ordered Lu<sub>2</sub>Sn<sub>1.5</sub>Ge<sub>0.5</sub>O<sub>7</sub> (R-3m) / HSE06 / calculated min. direct gap: 4.570 eV
Ti<sub>3</sub>MnPt<sub>12</sub> (Im-3m) / r2SCAN / elastic stiffness c44: 139.3 GPa / largest local magnetic moment (spin contribution): 4.324 μ_B / Poisson's ratio ν<sub>H</sub> in the Hill approximation: 0.307 / isotropic aggregate V<sub>P</sub>: 4.761 km s⁻¹ / shear sound speed (polycrystalline): 2.512 km s⁻¹ / elastic-constant Debye temperature T<sub>D</sub>: 338.8 K